DFT results

## Zr<sub>3</sub>S<sub>2</sub>Se<sub>4</sub> (R3, No. 146), Br on the S site (BrS) (site 2 of 2), substitution level 1/8
PBE+D3(BJ) results
remark: doubtful
ΔE<sub>sub</sub>: -0.08 eV

## ZrCo<sub>2</sub>Si<sub>2</sub> (I4/mmm, No. 139), Hf on the Zr site (HfZr), substitution level 1/5
BLYP results
remark: doubtful: it includes the strain energy of another functional's geometry
ΔE<sub>sub</sub>: 0.32 eV

## K2TaSbO6 (Fm-3m), Cl substituting for O, 1 in 24
SevenNet-l3i5 (machine-learned potential) results
ΔE<sub>sub</sub>: 3.90 eV

## CrB-type NiZr, Hf on the Zr site (HfZr), substitution level 1/12
PBE results
ΔE<sub>sub</sub>: -0.08 eV

## Ti<sub>6</sub>C<sub>5</sub>N (C2/m, No. 12), S on the C site (SC) (site 1 of 3), substitution level 1/15
r2SCAN results
ΔE<sub>sub</sub>: 0.13 eV

## ordered Ge<sub>1.5</sub>Si<sub>1.5</sub>N<sub>4</sub> (P31c, No. 159), Sb on the Si site (SbSi), substitution level 1/6
PET-OMat-S (machine-learned potential) results
ΔE<sub>sub</sub>: 5.79 eV

## ordered Al<sub>1.5</sub>Ga<sub>0.5</sub>O<sub>3</sub> (R3, No. 146), Sn on the Al site (SnAl) (site 2 of 3), substitution level 1/12
RPBE+D3 results
remark: doubtful: it includes the strain energy of another functional's geometry
ΔE<sub>sub</sub>: 6.33 eV

## TaNbO5 (Pm), W substituting for Ta, under +2.4% of biaxial strain in the (001) plane (on the ordered crystal's own axes), 1 in 4
r2SCAN results
remark: doubtful
ΔE<sub>sub</sub>: 3.33 eV

## ordered In<sub>0.75</sub>Ga<sub>0.25</sub>Sb<sub>0.25</sub>P<sub>0.75</sub> (R3m, No. 160), Sn on the Ga site (SnGa), substitution level 1/4
LDA results
ΔE<sub>sub</sub>: 1.00 eV

## HfTe<sub>2</sub> (Fd-3m, No. 227), Ti on the Hf site (TiHf), substitution level 1/16
PBEsol results
ΔE<sub>sub</sub>: 0.45 eV

## ordered W<sub>0.75</sub>Mo<sub>0.25</sub>S<sub>2</sub> (Imm2, No. 44), Fe on the Mo site (FeMo), substitution level 1/4
r2SCAN+rVV10 results
remark: doubtful: it includes the strain energy of another functional's geometry
ΔE<sub>sub</sub>: 3.54 eV

## TiPt<sub>6</sub>Si<sub>2</sub> (P3, No. 143), As on the Si site (AsSi) (site 1 of 2), substitution level 1/6
PET-OMat-S (machine-learned potential) results
ΔE<sub>sub</sub>: 1.34 eV

## MoNbN<sub>2</sub> (Pmm2, No. 25), Hf on the Nb site (HfNb), substitution level 1/8
PET-OMat-S (machine-learned potential) results
ΔE<sub>sub</sub>: -1.18 eV

## ordered CoGe<sub>0.125</sub>Si<sub>0.875</sub> (R3, No. 146), Pt on the Co site (PtCo) (site 4 of 4), substitution level 1/16
PBE results
remark: doubtful: it includes the strain energy of another functional's geometry
ΔE<sub>sub</sub>: 0.54 eV

## cubic Laves phase Ni<sub>2</sub>Ca, Hf on the Ca site (HfCa), substitution level 1/8
PET-MAD-S 1.6 (machine-learned potential) results
ΔE<sub>sub</sub>: -0.94 eV

## MoSi2C3 (P3m1), B substituting for C (site 1 of 6), 1 in 24
PBE results
ΔE<sub>sub</sub>: 0.39 eV